Q: What does r2SCAN+SOC give for tetragonal CaMgLa$_2$Ga$_8$ (P-4m2, no. 115) (superlattice period 2 + 2)?
A: The heat of formation is -0.42 eV atom⁻¹.

Task: estimate the PBEsol result for monoclinic YLuBi$_2$O$_8$ (C2, no. 5) (superlattice period 1 + 1).
Answer: electron effective mass m* 0.28 m0